Computed values

## WSi2, [3-31] step on the (110) surface, C11b structure, unreconstructed, one layer high, from the vicinal (4 3 -3) surface with terraces 7.9 Å wide, mean over the Si atoms with 6 neighbours within 3.13 Å
PBEsol results
outward displacement from the bulk position normal to the vicinal surface: -0.05 Å
average relative bond-length change Δd/d_bulk: -0.7 %

## Si2N2O in Cmc21, vacancy of N, charge -2, spin 1/2, about C1 symmetry, nucleus: Si with 1 O at 1.72 Å, 2 N at 1.88 to 1.98 Å and 2 Si at 2.36 to 2.37 Å, with the most spin
PBEsol on HSE06 geometries results
atomic spin population (Voronoi partitioning): 0.262 electrons

## Zn-Ti codoped zincblende GaN with 12.5% and 12.5% of the cations replaced, respectively, fully relaxed, single Ga36Zn6Ti6N48 SQS
r2SCAN results
remark: not checked against measurements
energy relative to the wurtzite phase: -9.0 meV per formula unit

## gas-phase reaction Si(OH)(OtBu)3 + H2O → Si(OH)2(OtBu)2 + tBuOH
transition-state theory on PBE0-D3(BJ) results
remark: not checked against measurements; the barrier from the reactants' complex may be much higher
base-10 logarithm of the per-molecule reaction rate in s⁻¹ at 200 °C and p(co-reactant) = 100 Pa: -10.4
base-10 logarithm of the per-molecule reaction rate in s⁻¹ at 300 °C and p(co-reactant) = 100 Pa: -8.3
base-10 logarithm of the per-molecule reaction rate in s⁻¹ at 400 °C and p(co-reactant) = 100 Pa: -6.9

## adsorbed gold cluster of 2 atoms on the clean Ta-terminated θ-TaN(0001) surface, most favorable adsorption geometry found, cluster unreacted with the surface
RPBE results
remark: the same calculation in r2SCAN+rVV10 missed its lab check
binding energy per atom relative to isolated adatoms (positive = bound): -0.07 eV
energy cost of splitting off one atom as an isolated adatom: -0.14 eV
excess energy per atom relative to the bulk metal: -1.09 eV
E_bind per atom, free-atom reference (positive = stable): 3.55 eV

## YGe3 in Cmcm, No. 63, r2SCAN-optimized geometry with lattice parameters c < a < b
LAK results
G/A (ballistic) across (001): 0.557 ×10¹⁵ S/m²
G/A (ballistic) across (100): 0.544 ×10¹⁵ S/m²
G/A (ballistic) across (010): 0.226 ×10¹⁵ S/m²
G/A (ballistic) across (110): 0.538 ×10¹⁵ S/m²
G/A (ballistic) across (101): 0.521 ×10¹⁵ S/m²
G/A (ballistic) across (011): 0.550 ×10¹⁵ S/m²

## interstitial molecular O2 in amorphous In-Ga-Zn-O with In:Ga:Zn of 5:1:3
DD-PBE0 results
remark: a learned potential made the glass; not checked against measurements, and a related check on crystals missed; the sites that gave a value needn't be typical
standard deviation over sites beside voids of the effective correlation energy U: 0.24 eV

## SiF2 adsorbed on Si-terminated TaSi2(10-12)
detailed balance with unit sticking on rev-vdW-DF2 results
remark: this method missed its lab check on binding energies
log10 k_des (s⁻¹) at 200 °C: -1.1
log10 k_des (s⁻¹) at 300 °C: 1.9
log10 k_des (s⁻¹) at 400 °C: 4.0

## Si–O bond cleavage in the aluminum silicate cluster model Si(OH)3–OAl(OH)2(H2O) by F⁻ in aqueous solution, 3 additional explicit water molecules, 1 M etchant, associative mechanism
LC-ωPBE-D3(BJ)/SMD//B3LYP-D4 results
remark: this method missed its lab check; the metal has fewer neighbors than in many solids, so may react far more easily than its film; the metal may hold too few waters; forms with a further bridge, which can be much lower, were left out
activation free energy at 25 °C (largest rise from the reactants or any earlier minimum): 69.1 kJ mol⁻¹
decadic logarithm of the Eyring–Polanyi rate per bond in s⁻¹ at 25 °C with etchant at 1 mol dm⁻³: 0.7

## amorphous SiO2 with 4.1 OH/nm², reaction O-H* + AlCl3 → O-AlCl2* + HCl, in-plane cell area 1.45 nm²
optB88-vdW//r2SCAN+rVV10 results
remark: not checked against measurements; one patch of a glass that a learned potential made; the slab has a lower form
adsorbed-product state energy with respect to the isolated reactants: -1.12 eV
ΔE, separated reactants → separated products: -0.81 eV
byproduct desorption energy, E_des: 0.31 eV

## In-Ga-Zn oxide (amorphous, 4:1:1 metal atomic ratio), O atom (bonded to 3 In and 1 Ga at 1.99 to 2.24 Å), no defects, quench #4
r2SCAN with semicore states results
remark: such values missed their lab check; a learned potential made the glass
oxygen-17 quadrupolar coupling C_Q: 2.94 MHz

## In-Ga-Zn oxide (amorphous, 1:1:2 metal atomic ratio), O atom (bonded to 1 In, 1 Ga and 2 Zn at 1.90 to 2.25 Å), no defects, quench #4
r2SCAN with semicore states results
remark: such values missed their lab check; a learned potential made the glass
oxygen-17 quadrupolar coupling C_Q: 3.11 MHz